Al_Zn in MgZnRhO4 (magnesium zinc rhodium oxide) (space group Imma) (1 in 4) was studied in MACE-MPA-0 (machine-learned potential), where its substitution energy E_sub equals -4.2 eV.
Mo_Hf (4-fold site) in Hf2Ti6C5 (hafnium titanium carbide) (space group Cm) (1 in 4) was studied in SevenNet-l3i5 (machine-learned potential), where its substitution energy E_sub equals 0.8 eV.
Within DFT (r2SCAN), Mg_Cd (next to 3 S and 1 Se) in Cd2Zn3SSe4 (space group R3m) (1 in 8) is found to have a substitution energy E_sub of -1.6 eV.
Within DFT (r2SCAN), Cu substituting for Si in PtGaSi (space group F-43m) (1 in 8) is found to have a substitution energy E_sub of 0.6 eV.
Al_B in CaPdNi3B (calcium palladium nickel boride) (space group P6/mmm) (1 in 6) was studied in DFT-PBEsol, where its substitution energy E_sub equals 1.5 eV.
Ir_Sn in hexagonal Ti3Sn (1 in 6) was studied in vdW-DF-C09 (remark: doubtful: it includes the strain energy of another functional's geometry), where its substitution energy E_sub equals 0.1 eV.
Sc substituting for Y in Y2Cu6Al (space group P-3m1) (1 in 6) was studied in optB88-vdW (remark: doubtful: it includes the strain energy of another functional's geometry), where its substitution energy E_sub equals 0.3 eV.
I_Se (site 3 of 3) in CdZn2Se3 (cadmium zinc selenide) (space group Cc) (1 in 18) was studied in DFT (r2SCAN) (remark: doubtful), where its substitution energy E_sub equals 1.9 eV.
In_Zn in intermetallic ScHfRhZn (space group P4mm) (1 in 8) was studied in MS0 (remark: doubtful: it includes the strain energy of another functional's geometry), where its substitution energy E_sub equals 0.0 eV.
Al_Mn (site 2 of 2) in MnBi2S4 (manganese bismuth sulfide) (space group P-1) (1 in 4) was studied in DFT (r2SCAN) (remark: not the ground state), where its substitution energy E_sub equals 0.7 eV.
Within optB88-vdW, Bi_Se (next to 3 Hf) in HfZrSe2Te2 (space group P-3m1) (1 in 16) (remark: doubtful: it includes the strain energy of another functional's geometry) is found to have a substitution energy E_sub of 2.5 eV.
Within hybrid DFT (HSE06), Sb substituting for Se in Pb2Sn2SeTe3 (space group P1) (1 in 4) (remark: doubtful: it includes the strain energy of another functional's geometry) is found to have a substitution energy E_sub of 1.4 eV.